Calculated properties

With r2SCAN, we obtain for a phosphorus vacancy (V_P) in cubic InP (space group F4̄3m) (q = -1) (remark: the vacancy's electrons may be shared out unevenly) a mean Bader charge on 4 In atoms at 2.2 Å from the defect centre of 0.58 e, a mean Bader charge on 4 P atoms at 3.8 Å from the defect centre of -0.82 e, a mean Bader charge on 8 P atoms at 4.2 Å from the defect centre of -0.83 e and a Q_In (Bader, single atom at r = 5.0 Å from the defect centre) of 0.81 e.
Calculations on a fluorine–fluorine defect pair (F_O–Fᵢ) in cubic In₂O₃ (charge 0, atom: In with 5 O at 2.14 to 2.25 Å and 2 F at 2.17 to 2.20 Å, 2.2 Å from the defect) with r2SCAN yield a ground-state partial charge on indium from Bader analysis of 2.00 e and a Bader charge difference Δq of In (defective minus pristine crystal) of 0.07 e.